Task: estimate the r2SCAN result for Mg2CoRuAs2 [Ibam].
Answer: elastic constant (C44) 42.1 GPa, elastic constant (C55) 62.1 GPa and elastic constant (C66) 39.1 GPa

Task: estimate the r2SCAN result for Nb5Ru10ZnB4 [P4/m].
Answer: elastic constant (C11) 456 GPa, elastic constant (C12) 195 GPa, elastic constant (C13) 178 GPa, elastic constant (C33) 487 GPa, elastic constant (C44) 148 GPa and elastic constant (C66) 150 GPa